| compound | case | functional | remark | result |
|---|---|---|---|---|
| single Os atom adsorbed on Ir(111) | - | transition-state theory on PBEsol with r²SCAN+rVV10's prefactor | the same calculation in r2SCAN+rVV10 missed its lab check on barriers; functionals disagree on its spin | adatom hop rate per path along the easy diffusion direction at 25 °C 350 s⁻¹; adatom hop rate per path along the easy diffusion direction at 100 °C 33000 s⁻¹; adatom hop rate per path along the easy diffusion direction at 250 °C 5.8e+06 s⁻¹; adatom hop rate per path along the easy diffusion direction at 400 °C 1e+08 s⁻¹ |
| first transition state in the aqueous cleavage of the Ge-O bond of Ge(OH)3-OSiH3 (a cluster model of SiGe's oxide) by acid hydrolysis with H3O⁺ | 6 further explicit waters, etchant at 1 mol/L, associative path; at this point: Ge-O forms | B3LYP-D4/C-PCM | - | Ge–O distance to the leaving group 1.779 Å; unsigned wavenumber of the imaginary mode 76 cm⁻¹; forming Ge–O bond distance 2.804 Å; angle between the forming bond and the leaving-group bond 169 deg |
| reaction RuO(chd)* → Ru(chd)* + O* on Ru(10-15) precovered with 11.8 O per nm² | 1.35 nm² cell, chd: 1,3-cyclohexadiene | optB88-vdW//rev-vdW-DF2 | the same calculation in rev-vdW-DF2 missed its lab check on clean surfaces' barriers; the layer rearranges into a higher form than its reference, and a lower one may exist; an adsorbed state may be short-lived; the search may have missed a lower arrangement of the layer | transition-state energy relative to the adsorbed reactant 0.11 eV |
| SiHCl3 adsorbed on Si-terminated CoSi2(111) precovered with 3.6 CO per nm² | 1.12 nm² cell | RPBE//rev-vdW-DF2 | the same calculation in rev-vdW-DF2 missed its lab check on clean surfaces | adsorption energy, with more negative values meaning stronger binding 0.35 eV; change in adsorption energy relative to the clean surface (positive = weaker binding) 0.13 eV |